Relaxed structures from a DFT study of an ordered monolayer of the carboxylic acid C11H5F17O2 (R-COOH → RCOO* + H*, R = 1H,1H,2H,2H-perfluorodecyl, H* on a surface anion) on bare anatase TiO2(101)

They can include metastable forms, forms that only their symmetry keeps from distorting, and reference structures, such as a clean host or a free molecule. Many lattices were held, and may come from another functional. Learned potentials proposed many of the starting structures, and made any amorphous part.

A slab (11 C, 17 F, 5 H, 34 O and 16 Ti atoms), relaxed in rev-vdW-DF2 with the first 12 atoms held:
83
Lattice="1.8875 5.1237 0 -7.5501 0 0 0 0 48" pbc="T T F"
O -3.777 1.525 1
O -0.002 1.525 1
O -5.664 3.627 1.66
O -1.889 3.627 1.66
Ti -3.776 3.12 1.878
Ti -0.001 3.12 1.878
Ti -3.777 0.345 2.408
Ti -0.002 0.345 2.408
O -3.777 5.083 2.402
O -0.002 5.083 2.402
O -3.776 2.171 3.378
O -0.001 2.171 3.378
O -5.665 5.036 4.469
O -1.892 5.033 4.48
Ti -3.779 1.645 5.332
Ti -0.006 1.665 5.333
O -5.664 2.067 5.393
O -1.894 2.068 5.394
O -3.779 3.568 5.98
O -0.004 3.564 5.975
Ti -5.662 3.948 6.029
Ti -1.895 3.938 6.066
O -3.773 0.617 6.894
O -0.014 0.624 6.884
O -5.671 3.54 8.007
O -1.889 3.522 8.04
Ti -3.778 0.179 8.848
Ti -0.011 0.219 8.845
O -5.667 0.599 8.908
O -1.897 0.582 8.948
O -3.779 2.082 9.515
O -0.009 2.084 9.518
Ti -5.661 2.485 9.545
Ti -1.903 2.466 9.654
O -5.658 4.264 10.414
O -1.913 4.255 10.434
O -5.664 2.044 11.501
O -1.896 2.016 11.606
Ti -5.69 3.923 12.41
Ti -1.886 3.86 12.435
O -3.787 4.264 12.478
O -0.012 4.271 12.45
Ti -5.665 1.101 13.003
O -3.809 0.611 13.214
O 0.008 0.601 13.215
Ti -1.91 1.102 13.256
O -5.702 2.728 13.916
O -1.892 2.784 13.97
O -1.966 0.181 15.166
H 1.056 3.15 15.156
H -2.745 4.535 15.393
O 0.427 3.255 15.976
C -0.259 4.364 15.968
H -4.397 0.99 16.199
F -6.812 0.08 16.296
C -2.599 5.031 16.369
C -1.336 4.456 17.021
C -3.888 4.747 17.097
F -4.062 3.385 17.244
H -1.512 3.456 17.438
H -0.978 5.109 17.833
F -0.541 1.285 18.227
C -5.952 0.277 18.507
F -5.432 1.537 18.457
F 1.415 4.277 18.856
C 0.121 0.375 19.008
F -3.347 4.675 19.426
F -2.401 0.567 20.195
F -1.573 2.635 20.255
C -0.048 0.82 20.508
C -1.484 1.384 20.799
F -6.69 1.793 20.801
F -5.485 4.868 21.318
F -4.042 2.163 21.616
C -1.853 1.487 22.318
F -2.702 3.712 22.476
C -3.096 2.411 22.57
F -2.125 0.235 22.789
F -0.787 1.993 23.003
F -4.415 1.036 24.038
C -3.779 2.224 23.963
F -4.689 3.21 24.135
F -2.86 2.299 24.953

A slab (22 C, 34 F, 10 H, 84 O and 40 Ti atoms), relaxed in rev-vdW-DF2 with the first 30 atoms held:
190
Lattice="-7.5501 -10.2475 0 5.6626 -5.1237 0 0 0 48" pbc="T T F"
O -1.89 -13.846 1
O -3.777 -8.722 1
O -0.002 -8.722 1
O -1.89 -3.598 1
O 1.886 -3.598 1
O -3.777 -11.744 1.66
O -0.002 -11.744 1.66
O -1.889 -6.62 1.66
O 1.886 -6.62 1.66
O -0.002 -1.496 1.66
Ti -1.889 -12.252 1.878
Ti -3.776 -7.128 1.878
Ti -0.001 -7.128 1.878
Ti 3.774 -7.128 1.878
Ti 1.886 -2.004 1.878
Ti -1.89 -15.026 2.408
O -5.664 -10.288 2.402
O -1.889 -10.288 2.402
Ti -3.777 -9.903 2.408
Ti -0.002 -9.903 2.408
O -3.777 -5.164 2.402
O -0.002 -5.164 2.402
O 3.773 -5.164 2.402
Ti -1.89 -4.779 2.408
Ti 1.885 -4.779 2.408
O -1.889 -13.2 3.378
O -3.776 -8.077 3.378
O -0.002 -8.077 3.378
O -1.889 -2.953 3.378
O 1.886 -2.953 3.378
O -3.775 -10.342 4.485
O -0.007 -10.339 4.483
O -1.889 -5.207 4.464
O 1.888 -5.214 4.484
O 0.003 -0.089 4.484
Ti -1.885 -13.723 5.329
Ti -3.784 -8.596 5.324
Ti 0.001 -8.606 5.333
Ti -1.888 -3.453 5.327
Ti 1.891 -3.47 5.325
O -3.775 -13.3 5.394
O -5.666 -8.18 5.397
O -1.891 -8.181 5.39
O 1.887 -8.174 5.391
O 0.003 -3.053 5.395
O -5.659 -11.809 5.997
O -1.889 -11.806 5.995
O -3.78 -6.683 5.971
O 0.002 -6.679 5.979
O 3.774 -6.682 5.982
Ti -1.89 -6.309 6.022
Ti -3.77 -11.437 6.076
Ti -0.001 -11.429 6.083
Ti 1.881 -6.312 6.072
Ti 0.005 -1.189 6.078
O -1.892 -14.737 6.899
O -3.793 -9.623 6.892
O 0.017 -9.621 6.892
O -1.897 -4.49 6.879
O 1.896 -4.497 6.892
O -1.889 -6.699 7.977
O -0.013 -1.58 8.028
O -3.765 -11.828 8.069
O -0.008 -11.829 8.055
O 1.907 -6.699 8.066
Ti -1.885 -15.153 8.839
Ti -3.789 -10.023 8.823
Ti -1.888 -4.881 8.815
Ti 1.895 -4.897 8.821
Ti 0.002 -10.054 8.864
O -1.891 -9.647 8.893
O 0.002 -4.52 8.921
O -5.672 -9.635 8.956
O 1.89 -9.626 8.957
O 3.779 -4.494 8.956
O -3.778 -8.142 9.49
O 0.006 -8.14 9.503
Ti -1.889 -7.768 9.513
O 1.892 -3.011 9.494
O -1.892 -13.28 9.612
O -1.889 -3.043 9.576
Ti 0.007 -2.651 9.642
Ti -3.776 -12.89 9.684
Ti -5.664 -7.752 9.694
Ti 1.877 -7.769 9.68
O -0.017 -11.06 10.448
O -1.894 -5.998 10.356
O -0.025 -0.856 10.4
O -3.765 -11.047 10.456
O 1.9 -5.917 10.455
O -1.876 -8.206 11.48
O -5.563 -8.138 11.605
O 1.823 -8.099 11.643
O 0.111 -3.044 11.569
O -3.911 -13.234 11.662
Ti -1.868 -6.306 12.306
Ti -3.788 -11.375 12.361
Ti 1.84 -6.232 12.365
Ti 0.041 -1.221 12.357
Ti -0.023 -11.456 12.498
O -5.654 -11.055 12.522
O -1.899 -11.061 12.496
O -3.782 -5.905 12.487
O -0.004 -5.942 12.468
O 3.771 -5.922 12.529
O -1.885 -14.611 12.746
O -1.88 -4.377 12.738
Ti -1.863 -9.066 13.051
Ti 1.951 -9.219 13.18
Ti -5.674 -9.103 13.238
Ti 3.865 -4.103 13.196
Ti -0.028 -3.96 13.25
O -3.769 -9.595 13.274
O -0.005 -9.6 13.3
O 1.869 -4.509 13.345
O -1.89 -7.419 13.833
O -0.025 -2.271 13.918
O -3.765 -12.521 14.034
O -0.006 -12.539 13.982
O 1.844 -7.412 14.015
H -3.283 -12.289 14.849
H 1.533 -7.145 14.899
O -6.387 -9.786 15.041
O -3.059 -4.704 15.041
O -0.778 -4.701 15.068
O 4.546 -4.6 15.102
C -1.853 -15.122 15.596
F -2.297 -9.879 15.64
C -1.921 -5.004 15.552
H -2.962 -7.37 15.786
H 1.375 -1.908 16.064
F -0.392 -8.1 16.326
H -0.178 -2.509 16.642
F -1.564 -11.971 16.699
C -2.557 -7.168 16.788
C -1.953 -5.744 16.876
C 0.639 -1.812 16.877
C -2.045 -9.674 16.987
C 0.1 -0.375 16.971
F 0.156 -10.627 17.127
C -1.514 -8.213 17.127
F 1.676 -4.356 17.141
H -0.936 -5.779 17.277
C -1.147 -10.891 17.438
H 4.772 -5.481 17.438
H -3.373 -7.288 17.51
H -6.765 -10.002 17.568
F -3.24 -9.774 17.639
H -2.565 -5.138 17.565
F -4.891 -12.097 18.149
C 1.334 -2.247 18.154
F -5.538 -8.089 18.294
C 1.295 -3.787 18.329
F -1.08 -8.05 18.431
F -0.016 -4.121 18.581
F 1.31 -6.515 18.657
C -1.234 -11.334 18.947
F 3.468 -4.451 19.041
F -2.447 -11.917 19.152
C -0.098 -12.358 19.34
F 0.761 -1.684 19.278
F 3.646 -7.218 19.46
C 2.166 -4.422 19.46
F -4.614 -6.526 19.566
F -1.127 -10.256 19.769
C 1.707 -5.89 19.807
F -4.562 -9.857 20.111
F -1.472 -14.055 20.283
F -2.258 -4.75 20.255
F 1.199 -8.539 20.508
C 2.821 -6.778 20.458
C -0.434 -13.227 20.602
F 2.092 -3.666 20.59
F 0.646 -5.817 20.661
C -4.922 -9.005 21.114
C 2.248 -8.027 21.219
F 3.543 -6.026 21.337
F -3.848 -8.23 21.442
C -2.364 -4.047 21.42
F -0.821 -12.387 21.608
F -1.149 -3.505 21.726
F -6.325 -10.675 22.147
C -5.261 -9.876 22.37
F 1.796 -7.622 22.441
F -4.014 -5.469 22.421
F -1.916 -6.138 22.452
F -4.188 -10.651 22.647
C -2.729 -5.063 22.552
F -5.515 -9.09 23.44
F -2.565 -4.51 23.771
